| Compound | Symmetry | System | Method | Remark | Isotropic ⁶⁹Ga hyperfine coupling a [MHz] | Axial ⁶⁹Ga hyperfine coupling b (A∥ = a + 2b) [MHz] |
|---|---|---|---|---|---|---|
| hexagonal gallium(III) nitride | - | Mn<sub>Ga</sub>–P<sub>N</sub> complex, charge +1, spin 3/2, about Cs symmetry, nucleus: Ga with 4 N at 1.93 to 1.98 Å, 3.28 Å from the atom with the most spin, mean of 2 alike | r²SCAN on HSE06 geometries | the isotropic part lacks core polarization; in a test radical the isotropic part was over 25% off the all-electron value | 33.3 | 1.87 |
| beta-gallium(III) oxide | - | Ca<sub>Ga</sub>–Li<sub>Ga</sub> complex, charge -2, spin 1/2, on the Ga site with 4 O at a mean 1.84 Å and the Ga site with 6 O at a mean 2.00 Å, about C1 symmetry, nucleus: Ga with 6 O at 1.93 to 2.03 Å, 1.93 Å from the atom with the most spin | r²SCAN on HSE06 geometries | the isotropic part lacks core polarization; in a test radical the isotropic part was over 25% off the all-electron value | -87.2 | -0.98 |
| zinc-blende gallium(III) phosphide | F-43m, no. 216 | Ti<sub>Ga</sub>, charge 0, spin 1/2, about D2 symmetry, nucleus: Ga with 4 P at 2.36 to 2.37 Å, 3.88 Å from the atom with the most spin, mean of 4 alike | r²SCAN on HSE06 geometries | the isotropic part lacks core polarization; in a test radical the isotropic part was over 25% off the all-electron value | 3.43 | -0.49 |
| zinc-blende GaAs | F-43m | interstitial Ir, charge +2, spin 1/2, about Cs symmetry, nucleus: Ga with 4 As at 2.44 to 2.47 Å, 4.1 Å from the atom with the most spin, mean of 2 alike | HSE06 | the isotropic part lacks core polarization | 79.2 | 7.60 |